We ran transition-state theory on HSE06-D3(BJ)//r²SCAN+rVV10 with a ωB97M-V cluster correction on the reaction (O)2Sn(NMe2)2* + H2O → (O)2Sn(NMe2)(OH)* + HNMe2 (co-reactant's ligand exchange; following O-H* + Sn(NMe2)4 → O-Sn(NMe2)3* + HNMe2 and then O-H* + O-Sn(NMe2)3* → (O)2Sn(NMe2)2* + HNMe2; the grafted Sn is bonded to two O of the surface) on amorphous SiO2 with 4.1 OH per nm² (1.45 nm² cell) (remark: r2SCAN+rVV10 missed its lab check on barriers; one patch of a glass that a learned potential made; the products lie above the transition state) and found that its log10 of the barrier-crossing rate in s⁻¹ per vacant site from the gas phase at 100 °C and 1 Torr is 3.3, its log10 of the barrier-crossing rate in s⁻¹ per vacant site from the gas phase at 200 °C and 1 Torr is 2.9, its log10 of the barrier-crossing rate in s⁻¹ per vacant site from the gas phase at 300 °C and 1 Torr is 2.7, its log10 of the barrier-crossing rate in s⁻¹ per vacant site from the gas phase at 400 °C and 1 Torr is 2.5, its common logarithm of the rate coefficient in s⁻¹ for reaction from the adsorbed state at T = 100 °C is 5.7 and its common logarithm of the rate coefficient in s⁻¹ for reaction from the adsorbed state at T = 200 °C is 7.2.